Computed values

With r2SCAN meta-GGA, we obtain for LaRh3P (I4mm) a ρ of 9.18 g/cm3, an E_compound − E_competing phases of -11 meV per atom, an energy of cohesion of 5.71 eV per atom and an electronic density of states at the Fermi level N(E_F) of 0.50 per eV per atom. Calculations on Pd2Te (Cmc2_1, #36) with r2SCAN meta-GGA yield a ρ of 10.14 g/cm3, an E_compound − E_competing phases of 63 meV per atom, an energy of cohesion of 3.77 eV per atom and an electronic density of states at the Fermi level N(E_F) of 0.48 per eV per atom. Calculations on TiVO4 (C222_1, #20) with r²SCAN+U yield a ρ of 4.01 g/cm3 and an E_compound − E_competing phases of 30 meV per atom. With r2SCAN meta-GGA, we obtain for AuV2S4 (Imm2) a ρ of 5.23 g/cm3, an E_compound − E_competing phases of 27 meV per atom and an energy of cohesion of 4.41 eV per atom. Calculations on BaMg2P2 (P-3m1, #164) with r²SCAN+rVV10 yield a ρ of 3.31 g/cm3, an E_compound − E_competing phases of -120 meV per atom and an energy of cohesion of 3.72 eV per atom. With r2SCAN meta-GGA, we obtain for Mg2Sn3O8 (P4_332, #212) a ρ of 5.36 g/cm3, an E_compound − E_competing phases of 56 meV per atom and an energy of cohesion of 4.92 eV per atom. Calculations on Rh4In3Ga (P4/mmm, #123) with r²SCAN+rVV10 yield a ρ of 11.03 g/cm3, an E_compound − E_competing phases of 6 meV per atom, an energy of cohesion of 4.86 eV per atom and an electronic density of states at the Fermi level N(E_F) of 0.28 per eV per atom. With r2SCAN meta-GGA, we obtain for K2Zn5As4 (Cmcm, #63) a ρ of 4.96 g/cm3, an E_compound − E_competing phases of -3 meV per atom and an energy of cohesion of 2.32 eV per atom. With r2SCAN meta-GGA, we obtain for InGa7N8 (Cm, #8) a ρ of 6.26 g/cm3, an E_compound − E_competing phases of 30 meV per atom and an energy of cohesion of 4.34 eV per atom. With HSE06 hybrid DFT, we obtain for ErSiO (R-3m, #166) a ρ of 7.02 g/cm3 and an E_compound − E_competing phases of 5 meV per atom. With r2SCAN meta-GGA, we obtain for Mg2Pd3Au (Cmmm, #65) a ρ of 9.83 g/cm3, an E_compound − E_competing phases of -2 meV per atom and an electronic density of states at the Fermi level N(E_F) of 0.24 per eV per atom. Calculations on Sr4Cu2O7 (Cmmm, #65) with r²SCAN+U yield a ρ of 4.56 g/cm3 and an E_compound − E_competing phases of 118 meV per atom. Calculations on skutterudite CeRu4As12 with r2SCAN meta-GGA yield a ρ of 7.73 g/cm3, an E_compound − E_competing phases of -23 meV per atom, an energy of cohesion of 4.29 eV per atom and an electronic density of states at the Fermi level N(E_F) of 0.05 per eV per atom. Calculations on AgVTeO6 (P-31c, #163) with r²SCAN+U yield a ρ of 5.60 g/cm3 and an E_compound − E_competing phases of 33 meV per atom. Calculations on Zn5Te4Se (Imm2) with r²SCAN+rVV10 yield a ρ of 5.66 g/cm3, an E_compound − E_competing phases of 11 meV per atom and an energy of cohesion of 2.69 eV per atom. Calculations on ZnBe2S3 (Fdd2, #43) with r²SCAN+rVV10 yield a ρ of 3.13 g/cm3, an E_compound − E_competing phases of 17 meV per atom and an energy of cohesion of 4.25 eV per atom. With r2SCAN meta-GGA, we obtain for PrZnSn (Pnma) a ρ of 7.33 g/cm3, an E_compound − E_competing phases of 100 meV per atom and an electronic density of states at the Fermi level N(E_F) of 0.50 per eV per atom. With r²SCAN+rVV10, we obtain for LiCd2InTe4 (I-42m, #121) a ρ of 5.30 g/cm3, an E_compound − E_competing phases of -1 meV per atom and an energy of cohesion of 2.75 eV per atom. Calculations on HfAg3 (P4/nmm, #129) with r²SCAN+D4 yield a ρ of 11.35 g/cm3, an E_compound − E_competing phases of 37 meV per atom and an electronic density of states at the Fermi level N(E_F) of 0.39 per eV per atom. With r²SCAN+rVV10, we obtain for KBa2O (Cmme) a ρ of 2.51 g/cm3, an E_compound − E_competing phases of 23 meV per atom, an energy of cohesion of 3.45 eV per atom and an electronic density of states at the Fermi level N(E_F) of 0.67 per eV per atom. With r2SCAN meta-GGA, we obtain for MgGe2O5 (Pbam, #55) a ρ of 5.15 g/cm3, an E_compound − E_competing phases of 63 meV per atom and an energy of cohesion of 5.05 eV per atom. Calculations on Fe4Al3 (I4/mmm, #139) with r2SCAN meta-GGA yield a ρ of 5.67 g/cm3, an E_compound − E_competing phases of 38 meV per atom, an energy of cohesion of 4.40 eV per atom and an electronic density of states at the Fermi level N(E_F) of 0.33 per eV per atom. With vdW-DF-cx, we obtain for BiSiTe3 (P-31m, #162) a ρ of 6.32 g/cm3 and an E_compound − E_competing phases of -38 meV per atom. With r2SCAN meta-GGA, we obtain for HfTi2O (C2/c, #15) a ρ of 8.16 g/cm3, an E_compound − E_competing phases of 88 meV per atom, an energy of cohesion of 6.11 eV per atom and an electronic density of states at the Fermi level N(E_F) of 0.42 per eV per atom.